{"formula": "ScVB4", "sg": "Immm", "xc": "PBEsol", "longitudinal wave velocity of the polycrystalline aggregate [km/s]": 11.35, "aggregate shear-wave velocity V_S [km/s]": 7.469, "elastic Debye temperature θ_D [K]": 1189}
{"formula": "cubic MgYPt₄", "sg": "F-43m, no. 216", "case": "fixed MgYNi₄ cell", "xc": "r²SCAN", "D(E) averaged from about 0.2 eV below to about 0.2 eV above E_F [states/eV per atom]": 0.343}
{"formula": "tetragonal ordered AlAs₀.₂₅Sb₀.₇₅", "sg": "P-4m2, no. 115", "case": "uniaxial [100] strain of +1%", "xc": "r²SCAN", "ΔE vs. the undeformed cell [meV atom⁻¹]": 0.783, "axial stress under uniaxial loading (tensile positive) [GPa]": 0.900}
{"formula": "cubic antiperovskite Ba₃SnO", "xc": "LAK", "enthalpy of formation [eV/atom]": -1.56}
{"formula": "tetragonal Na₂LiTaS₄", "sg": "P-42m, no. 111", "case": "uniaxial [100] strain of -2%", "xc": "HSE06", "minimum optical phonon frequency ω_min at the Γ point (imaginary modes negative) [cm⁻¹]": 43.14}
{"formula": "γ-MoC", "sg": "P-6m2, no. 187", "case": "(10-10) biaxial strain, ε = +2%", "xc": "sX-LDA", "D(E) averaged from about 0.2 eV below to about 0.2 eV above E_F [states/eV per atom]": 0.180, "mean magnitude of the group velocity on the Fermi surface [10⁵ m/s]": 6.083}
{"formula": "monoclinic Zn₃CdO₂S₂", "sg": "C2, no. 5", "case": "(001) biaxial strain, ε = +2%", "xc": "r²SCAN", "cell volume per atom [Å³/atom]": 16.6}
{"formula": "monoclinic Ag₂HgSnS₃Se", "sg": "Cm, no. 8", "case": "uniaxial [010] strain of +2%", "xc": "r2SCAN+SOC", "calculated E_g (direct) [eV]": 0.183}